Computed values

C54 titanium disilicide, [010] axis strained uniaxially by -2.4% by GGA-PBE (remark: doubtful: the average over energy may be far from the value at the Fermi level itself, and can even change the other way) => density of states within about 0.2 eV of the Fermi energy 0.368 states/eV per atom
Cs2Co3N2S (space group P6/mmm) by revPBE => net magnetic moment μ 0.80 μB per atom
ordered W0.5Mo0.5Se2 (space group Pmmn), [001] axis strained uniaxially by -1.5% by PET-OMAD-S+D3(BJ) (machine-learned potential) => minimum optical phonon frequency ω_min at the Γ point (imaginary modes negative) 30.34 cm^-1
WMoSTe3 (space group Imm2), -3% (010) biaxial strain by r2SCAN0 => calculated band gap Eg 1.51 eV
PbB2SnO6 (space group R-3) by GGA-PBE => orientationally averaged effective hole mass (harmonic average) 1.934 m0
ordered TaSi0.75Ge0.25 (space group Pmmm), 10 GPa by GGA-PBE => density of states within about 0.2 eV of the Fermi energy 0.401 states/eV per atom
AgCuAl2 (space group Pmm2), [001] axis strained uniaxially by +4.5% by PBE+D4 => density of states within about 0.2 eV of the Fermi energy 0.259 states/eV per atom, average Fermi velocity 8.444 10⁵ m/s, elastic strain energy 7.379 meV/atom, uniaxial stress σ (positive in tension) 3.315 GPa
CoPdNi (space group P3m1), -1% (11-20) biaxial strain by GGA-PBE => atomic volume 12.4 Å³ per atom
Pb3ZrTi2O9 (space group P4/mmm) by GGA-PBEsol => electron band mass 0.72 m0
KSrCO3F (space group P-6m2), +2% (11-20) biaxial strain by GGA-PBE => minimum optical phonon frequency ω_min at the Γ point (imaginary modes negative) 67.08 cm^-1, ε∞ (isotropic average) 2.282, orientationally averaged refractive index in the long-wavelength limit 1.511
ordered MoSe0.5Te1.5, free-standing 2D crystal by LDA (VWN) => calculated lowest direct bandgap 1.240 eV
Ge3SSeTe (space group Cm) by GGA-PBE => ΔEf -0.16 eV per atom